[DFT-PBEsol] CdCaF₄ in Cmmm, orthorhombic: mass density = 4.094 g/cc, mean nearest-neighbour distance = 2.226 Å, unit-cell parameter a = 7.207 Å, b-axis length = 7.284 Å, unit cell dimension c = 3.531 Å, average distance from the Ca site to its 6 nearest neighbors = 2.250 Å
[DFT-PBEsol] Ga₃InO₆ in Cm, monoclinic: mass density = 6.087 g/cc, mean nearest-neighbour distance = 1.888 Å, unit-cell parameter a = 12.60 Å, b-axis length = 3.141 Å, unit cell dimension c = 5.942 Å, ∠(a, c) of the conventional cell = 103.0 °
[DFT-PBE] KScHf₂O₆ in P4/mmm, tetragonal: mass density = 6.543 g/cc, mean nearest-neighbour distance = 2.193 Å, unit-cell parameter a = 4.072 Å, unit cell dimension c = 8.222 Å, average distance from the Sc site to its 12 nearest neighbors = 2.718 Å
[DFT-PBE] Mg2CdSn2S5 in I4/mmm: mass density = 4.303 g/cc, mean nearest-neighbour distance = 2.651 Å, unit-cell parameter a = 3.925 Å, unit cell dimension c = 27.99 Å, average distance from the Cd site to its 6 nearest neighbors = 2.880 Å